With vdW-DF3-opt2, we obtain for BiAu₂In (Pmmn) an electronic density of states near the Fermi level (within about 0.4 eV) of 0.391 states/eV per atom.